Computed values

Crystal, System, Functional, Remark, Result
gaseous ZnMe(OtBu)⁻, "doublet, anion of: (tert-butoxo)(methyl)zinc", ωB97X-D3(BJ), the ion is at best metastable, zero-point energy 4.328 eV
gaseous TaF4(OH), name: tetrafluoro(hydroxo)tantalum, ωB97X-D3(BJ), -, zero-point energy 0.603 eV; min. harmonic vib. freq. 89 cm⁻¹; maximum harmonic wavenumber ν̃_max 3908 cm⁻¹
gaseous IrH2Cl, name: chlorodihydridoiridium, ωB97X-D3(BJ), -, zero-point energy 0.445 eV
gaseous Ti(SH)⁺, "triplet, cation of: (sulfanyl)titanium", ωB97X-D3(BJ), -, zero-point energy 0.226 eV
gaseous SiF2(NEt2)⁺, "singlet, cation of: (diethylamido)difluorosilicon", ωB97X-D3(BJ), -, zero-point energy 4.038 eV
gaseous BH2F⁺, "doublet, cation of: fluoroborane", ωB97X-D3(BJ), -, zero-point energy 0.461 eV
gaseous BH2F, name: fluoroborane, ωB97X-D3(BJ), -, zero-point energy 0.615 eV
gaseous IrH2Cl⁺, "doublet, cation of: chlorodihydridoiridium", ωB97X-D3(BJ), -, zero-point energy 0.462 eV
gaseous Sn(SH)3, name: tris(sulfanyl)tin, ωB97X-D3(BJ), -, zero-point energy 0.756 eV; min. harmonic vib. freq. 74 cm⁻¹; maximum harmonic wavenumber ν̃_max 2749 cm⁻¹
gaseous Si(OMe)3(StBu)⁻, "doublet, in loosely held pieces, anion of: (tert-butanethiolato)trimethoxysilane", ωB97X-D3(BJ), -, zero-point energy 6.767 eV
gaseous ZnH(NH2)⁻, "doublet, anion of: amidohydridozinc", ωB97X-D3(BJ), more diffuse functions might bind the anion more; the ion is at best metastable, zero-point energy 0.773 eV; min. harmonic vib. freq. 235 cm⁻¹; maximum harmonic wavenumber ν̃_max 3625 cm⁻¹
gaseous VF5, name: vanadium pentafluoride, ωB97X-D3(BJ), -, zero-point energy 0.351 eV; min. harmonic vib. freq. 103 cm⁻¹; maximum harmonic wavenumber ν̃_max 834 cm⁻¹